Computed values

According to DFT (r2SCAN), Ba$_{2}$CeThN$_{4}$ (P2/m) has a formation energy relative to the convex hull of 36 meV/atom, a cohesive energy E$_{c}$ of 5.46 eV atom⁻¹, a mass density of 7.55 g/cm³ and a ΔH$_{f}$ (incl. SOC) of -1.319 eV atom⁻¹.

According to DFT (r2SCAN), Dy$_{3}$CuSiS$_{7}$ (P6$_{3}$) has a ⟨V$_{Bader}$⟩(Dy) of 15.6 Å3, a ⟨V$_{Bader}$⟩(Cu) of 12.5 Å3, a ⟨V$_{Bader}$⟩(Si) of 5.3 Å3 and a ⟨V$_{Bader}$⟩(S) of 25.0 Å3.

According to r2SCAN+rVV10 shifted to the HSE06 gap, C15H20O4S (P-1) has a threshold energy for direct absorption of 1 per micrometer of 5.55 eV, a computed onset energy in excess of the band gap E$_{g}$ of 0.82 eV, a threshold energy for direct absorption of 10 per micrometer of 5.68 eV, an α at 589 nm (direct transitions only) of 0.00 per μm and an ideal PCE at 0.5 μm absorber thickness (direct transitions only) of 0.0 %.

At the r2SCAN+U+rVV10 shifted to the HSE06 gap level, WSe$_{6}$ICl$_{6}$ (P$\bar{1}$) shows a long-wavelength index of refraction of 2.67, an ion-clamped dielectric constant of 7.14, an index of refraction at 589 nm of 2.86, a Δn (long-wavelength limit) of 0.357, a birefringence value (Δn) at λ = 589 nm of 0.855 and a threshold energy for direct absorption of 1 per micrometer of 1.29 eV.

According to DFT (r2SCAN), TmBi2O4I (P4/mmm) has an average Bader charge of Tm of 2.27 e, an average Bader charge of Bi of 1.83 e, an average Bader charge of O of -1.32 e and an average Bader charge of I of -0.65 e.

According to DFT (r2SCAN), Zr4IrZn3 (Pmmm) has a CIELAB lightness of 80, a color coordinate a* of 1, a b* (CIELAB color) of 4 and a chroma (C*$_{ab}$) of 5.

According to r2SCAN+rVV10, C16H32N4O8S2 (P-1) has an electric field gradient V$_{zz}$ at S of 0.43 ×10²¹ V/m², an asymmetry parameter of the electric field gradient at S of 0.77, an unsigned quadrupole coupling constant (QCC) of S of 0.725 MHz and a highest zero-field quadrupole resonance frequency of the S nuclei of 0.397 MHz.

According to DFT (r2SCAN), HfZrGe$_{2}$Sb$_{2}$ (P4mm) has a shortest Ge–Ge distance of 2.70 angstrom, a closest Hf–Ge contact distance of 2.86 angstrom, a closest Zr–Ge contact distance of 2.89 angstrom, a closest Hf–Sb contact distance of 2.95 angstrom and a closest Zr–Sb contact distance of 2.96 angstrom.

At the DFT (r2SCAN) level, La$_{2}$PtAuGe$_{4}$ (Amm2) shows a CIELAB lightness of 77, a color coordinate a* of -1, a b* (CIELAB color) of 2 and a chroma (C*$_{ab}$) of 2.

According to r2SCAN shifted to the HSE06 gap, K$_{2}$PmYO$_{4}$ (P2/m) has a long-wavelength index of refraction of 1.81, an ion-clamped dielectric constant of 3.29, an index of refraction at 589 nm of 1.84, a Δn (long-wavelength limit) of 0.080, a birefringence value (Δn) at λ = 589 nm of 0.086 and an Abbe coefficient of 40.

At the DFT (r2SCAN) level, YSc$_{2}$P$_{3}$ (P$\bar{3}$m1) shows an Y 4d partial density of states at the Fermi level per eV per Y atom of 0.11, a Sc 3d partial density of states at the Fermi level per eV per Sc atom of 0.10 and a P 3p partial density of states at the Fermi level per eV per P atom of 0.081.

According to r2SCAN+rVV10, AuRhF$_{6}$ (C2/m) has a net spin moment of 0.0 μB/atom.

According to r2SCAN shifted to the HSE06 gap + SOC, BaCaBi$_{4}$O$_{8}$ (R3m) has a refractive index at 589 nm (E ⊥ c) of 2.65 and a refractive index n in the crystallographic c direction at λ = 589 nm of 2.80.

According to r2SCAN+U, SrPu(BO$_{3}$)$_{2}$ (R$\bar{3}$) has a saturation magnetization of 0.35 T.

According to DFT (r2SCAN), Ho-124 (Ba2HoCu4O8) (remark: 4f moments left out) has a volume dependence of the magnetic moment, ∂ln m/∂ln V of 0.22 and a bulk modulus B of 111 GPa.

According to r2SCAN+rVV10, Tl$_{3}$BiO$_{3}$ (P2$_{1}$/m) has a m$_{e}$*[010] of 0.16 mₑ, an electron effective mass along an axis tilted 15 degrees from [101] of 0.28 mₑ and an electron effective mass along an axis tilted 23 degrees from [10$\bar{1}$] of 0.64 mₑ.

At the DFT (r2SCAN) level, AgInGaSn (Pmm2) shows a N(E$_{F}$) with SOC of 0.34 per eV per atom.

According to DFT (r2SCAN), Sc$_{2}$Pd$_{6}$Ga (R$\bar{3}$m) has a real part of the dielectric function at 633 nm of 0.92 and an imaginary part of the dielectric function at 633 nm of 28.

According to DFT (r2SCAN), SrCaMg$_{4}$Pt$_{2}$ (Amm2) has a hyperbolic bandwidth of 0.00 eV and an average interband ε₂ between 800 and 2500 nm of 33.

According to DFT (r2SCAN), (NH$_{4}$)$_{2}$AlB$_{5}$O$_{10}$·4H$_{2}$O (C222$_{1}$) has an electric field gradient V$_{zz}$ at N of 0.30 ×10²¹ V/m², an asymmetry parameter of the electric field gradient at N of 0.95, an unsigned quadrupole coupling constant (QCC) of N of 0.146 MHz, a highest zero-field quadrupole resonance frequency of the N nuclei of 0.145 MHz, an electric field gradient V$_{zz}$ at Al of 0.86 ×10²¹ V/m² and an asymmetry parameter of the electric field gradient at Al of 0.97.

At the DFT (r2SCAN) level, Ni$_{2}$Ga (C2/m) shows a CIELAB lightness of 81, a color coordinate a* of 0.00, a b* (CIELAB color) of 10 and a chroma (C*$_{ab}$) of 10.

At the r2SCAN+rVV10 level, Ag$_{2}$AuBr$_{6}$ (P2$_{1}$/c) shows a closest Au–Br contact distance of 2.46 angstrom and a closest Ag–Br contact distance of 2.56 angstrom.

At the r2SCAN+rVV10 level, RbNpI2Br6 (P-1) shows an atomic volume of 37 Å3/atom.

At the DFT (r2SCAN) level, MgPtGa (P6$_{3}$/mmc) shows a hyperbolic bandwidth of 0.00 eV and an average interband ε₂ between 800 and 2500 nm of 37.

According to DFT (r2SCAN), SrLa$_{2}$GeN$_{4}$ (Cmcm) has a hole effective mass along a of 1.1 mₑ, a hole effective mass along [001] of 2.9 mₑ and a hole effective mass along b of 9.8 mₑ.

According to DFT (r2SCAN), BaLaMg10 (Pmmm) has a Ba 5d partial density of states at the Fermi level per eV per Ba atom of 1.11, a La 5d partial density of states at the Fermi level per eV per La atom of 1.44 and a La 4f partial density of states at the Fermi level per eV per La atom of 0.11.

At the DFT (r2SCAN) level, Zr2Ir2In (P4/mbm) shows an atomic volume of 19 Å3/atom.

According to r2SCAN+rVV10, Tl$_{4}$SClF (P2$_{1}$/m) has a Cl 3p PDOS per atom integrated over occupied states of 5.4, a centre of gravity of the occupied Cl 3p states with respect to the top of the valence band of -2.92 eV, a F 2p PDOS per atom integrated over occupied states of 5.6 and a centre of gravity of the occupied F 2p states with respect to the top of the valence band of -4.70 eV.

At the DFT (r2SCAN) level, Sc$_{3}$RhZn$_{2}$ (Cmmm) shows an imaginary part of the interband dielectric function at 0.5 eV of 62, an imaginary part of the interband dielectric function at 0.75 eV of 32, an imaginary part of the interband dielectric function at 1 eV of 23, an imaginary part of the interband dielectric function at 1.25 eV of 17, an imaginary part of the interband dielectric function at 1.5 eV of 17 and an imaginary part of the interband dielectric function at 2 eV of 13.

At the DFT (r2SCAN) level, Er2Os3Ga10 (P4/mbm) shows a formation energy per atom of -0.5 eV atom⁻¹.

At the DFT (r2SCAN) level, HfNiIrIn (F$\bar{4}$3m) shows an atomic volume of 16 Å3/atom.

According to DFT (r2SCAN), 211 MAX phase Ta$_{2}$AlC has an electric field gradient V$_{zz}$ at Ta of 12.3 ×10²¹ V/m², an asymmetry parameter of the electric field gradient at Ta of 0.00, an unsigned quadrupole coupling constant (QCC) of Ta of 940 MHz, a highest zero-field quadrupole resonance frequency of the Ta nuclei of 202 MHz, an electric field gradient V$_{zz}$ at Al of -3.91 ×10²¹ V/m² and an asymmetry parameter of the electric field gradient at Al of 0.00.